Calculated properties

Nb4W5(100) surface (space group I4/mmm), 4.8 Å thick / r2SCAN+D3(BJ)-ATM / surface energy σ: 4.11 J/m^2
BaSn2O3(110) surface (space group C2/c), 5.0 Å thick / HISS+SOC (remark: doubtful: it includes the strain energy of another functional's geometry) / surface energy σ: 0.21 J/m^2
cubic Rb3Bi(110) surface, 12.6 Å thick / SevenNet-0 (machine-learned potential) / surface energy σ: -0.01 J/m^2
SrO2 (space group C2/c), (010) surface, 5.7 Å film / r²SCAN / surface energy σ: 1.22 J/m^2
CaMgPt2Al2(10-10) surface (space group P-3m1), 11.4 Å thick / LDA (remark: doubtful: it includes the strain energy of another functional's geometry) / surface energy σ: 1.84 J/m^2
HfZr3CN3(110) surface (space group P4mm), 11.4 Å thick / GGA-PBEsol / surface energy σ: 1.68 J/m^2
LaSnSe(100) surface (space group I4/mmm), 4.2 Å thick / r²SCAN / surface energy σ: 0.69 J/m^2
Sc2InAlN4 (space group P4mm), (110) surface, 11.1 Å film / HSE / surface energy σ: 0.93 J/m^2
MgSiO3 post-perovskite(110) surface, 5.2 Å thick / GGA-PBEsol / surface energy σ: 1.06 J/m^2
Sc2RuZn2(101) surface (space group I4/mmm), 12.6 Å thick / r2SCAN+SOC (remark: doubtful: it includes the strain energy of another functional's geometry) / surface energy σ: 1.88 J/m^2
PtSbAs (space group P21/c), (110) surface, 8.8 Å film / GGA-PBEsol / surface energy σ: 1.31 J/m^2
MnCoGe (space group Pnma), (001) surface, 14.0 Å film / GGA-PBEsol / surface energy σ: 2.38 J/m^2
MgCdS2(11-20) surface (space group R3m), 10.2 Å thick / HSE / surface energy σ: 0.50 J/m^2
Sr5Ca2(100) surface (space group C2/c), 9.1 Å thick / r²SCAN / surface energy σ: 0.47 J/m^2
CsSrBiBr6(11-20) surface (space group P312), 11.5 Å thick / GGA-PBEsol / surface energy σ: 0.20 J/m^2
PdAu4Al(010) surface (space group Amm2), 6.0 Å thick / LDA (remark: doubtful: it includes the strain energy of another functional's geometry) / surface energy σ: 1.75 J/m^2